Simulation summary

Within rev-vdW-DF2 with HSE06 band edges, Ru on Ta's site in ferroelectric LiTaO3 [R3c] (with the pure elements as reservoirs) (remark: not checked against measurements) is found to have an E_form (E_F at midgap) of 7.62 eV and a most stable charge state with the Fermi level at midgap of 0.00 e.
the gas-phase dissociative ionization e⁻ + Hf(NMe2)3 → Hf(NMe2)2⁺ + NMe2 + 2 e⁻ was studied in PBE0-D3(BJ)//ωB97X-D3(BJ) (remark: not checked against measurements), where its 0 K thermochemical threshold energy equals 9.36 eV.
Within r2SCAN+rVV10//rev-vdW-DF2, the reaction Al(acac)(CH3)2* → Al(acac)(CH3)* + CH3* on Al/Sc-terminated Al3Sc(111) (acac: acetylacetonate) (remark: the same calculation in rev-vdW-DF2 missed its lab check) is found to have an activation energy from the adsorbed reactant of 1.00 eV and an energy of the activated complex relative to the reactant in the gas phase of -0.59 eV.
Within PBEsol ΔSCF on r2SCAN+rVV10 geometries, a C atom (in C4F5; bonded to F and C, and to O of the surface) of reacted hexafluorobutadiene (split into F (on Ru) and C4F5 (on O and Ru)) on Ru(0001), with a quarter layer of O in hcp hollows (2×2) (coverage 0.99 per nm²) (remark: not checked against measurements; other products may be lower) is found to have a chemical shift of the carbon 1s binding energy relative to C with 2 F and one C as neighbours in C4F6 vapour after adding the work function of the surface without adsorbate of -3.01 eV.
The silicon vacancy (V_Si) in RhSi [Pnma, orthorhombic] was studied in RPBE + dilute-defect thermodynamics (remark: not checked against measurements), where its effective defect formation energy in the stoichiometric compound at low temperature equals 1.95 eV.
The reaction Si-O + HF → Si-F + H-O of one molecule with one Si-O bond in low-density a-SiO2 (lowest value found among bonds of this type) was studied in r2SCAN+rVV10 (remark: barely checked against measurements; the glass is a bond-switching model; probably about 0.2 eV too low, to judge by coupled cluster on molecules; the attacked bond doesn't fully break), where its TS energy (relative to the isolated molecule and bare glass) equals 0.35 eV.
Within ωB97M-V//ωB97X-D3(BJ), gaseous MoCp2(OMe)2 (name: bis(cyclopentadienyl)dimethoxomolybdenum) (remark: not checked against measurements; a ground state's spin is unsure) is found to have an AEA with rearrangement upon electron attachment of 0.82 eV and a vertical photodetachment energy of the anion in its rearranged form of 2.09 eV.
Within HSE06 on r2SCAN geometries, a Zn atom (bonded to 5 O at 1.92 to 2.28 Å) in amorphous In-Ga-Zn oxide (In:Ga:Zn = 3:1:1) (defect-free, quenched sample 1) (remark: such values missed their lab check; a learned potential made the glass) is found to have a C_Q (e²qQ/h) of ⁶⁷Zn of -22.1 MHz.